* Hg2I3Cl [Pmm2]: HSE06 calculated minimum vertical gap between the valence and conduction bands 1.87 eV, bandgap calculated with spin–orbit coupling (SOC) 1.60 eV, calculated min. direct gap (incl. SOC) 1.60 eV
* Sr2CaF7 [C2/m]: r2SCAN calculated bandgap 0.2 eV
* Pt6Si5 [P21/m]: r2SCAN (remark: metallic, and in good metals electrons carry most of the heat) carrier thermal conductivity LσT at 300 K calculated with PBEsol 17 W m-1 K-1, bulk modulus divided by modulus of rigidity 2.53, longitudinal sound velocity 4.83 km s⁻¹, transverse sound velocity 2.46 km s⁻¹, mean sound speed 2.75 km s⁻¹, Debye temperature θ_D 330 K, minimum lattice thermal conductivity 0.88 W m-1 K-1
* Hf4NiGe [I422]: r2SCAN avg. Bader charge (Hf) 0.80 e, avg. Bader charge (Ni) -1.46 e, avg. Bader charge (Ge) -1.74 e